Crystal & Space group & System & Method & Result \\
\hline
Rb(HNO3)3(NO3) & No. 146 & - & r²SCAN+rVV10 & volume 12.9 Å³ per atom \\
AgCu9Be5Si5Te20 & I-4 & - & r²SCAN+rVV10 & volume 25.0 Å³ per atom \\
magnesium zinc oxide (Mg2Zn5O7) & No. 9 & (010) face & RPBE & adsorption energy of H by RPBE 0.07 eV \\
NbNi8 & I4/mmm & (211) surface & r²SCAN & surface energy 2.55 J/m² \\
calcium mercury tin telluride (Ca21HgSn6Te28) & No. 148 & - & HSE & computed band gap 1.04 eV \\
Sr-Sn compound Sr5Sn3 & No. 140 & - & r²SCAN & mean energy of a set of vacancies 1.36 eV \\
K3Cu3As2S6 & No. 2 & - & HSE & energy of formation -0.64 eV per atom \\
potassium strontium copper oxide (KSr2CuO3) & No. 51 & - & r²SCAN & mean surface energy of the equilibrium shape 0.51 J/m²; share of the equilibrium shape on its main form of face 72 %; flatness of the equilibrium shape 1.01; elongation of the equilibrium shape 1.3; sphericity of the equilibrium shape 0.80; formation energy of a 5 nm particle -2.056 eV per atom \\
Fe2Si4O11 & No. 2 & - & r²SCAN+U+rVV10 & energy of formation -2.60 eV per atom \\
Nd2SiO5 & No. 15 & - & r²SCAN & density 5.63 g/cm³; energy above competing phases 19 meV/atom \\
MgZn4O5 & Pna21 & - & HSE & energy of formation -1.78 eV per atom \\
InAlI4 & P21/m & - & HSE & computed band gap 3.45 eV \\
U-Co-Be compound U2Co3Be & No. 194 & (20-21) face, no spin & GGA-PBEsol & surface energy 2.64 J/m² \\
Fe2O(PO4) & No. 15 & - & r²SCAN+U & net moment 0.00 μB per atom \\
Ca7Mn8Si17O48 & No. 1 & - & r²SCAN+U & bulk modulus 84 GPa \\
LaB3O6 & No. 167 & - & r²SCAN+rVV10 & net moment 0.00 μB per atom \\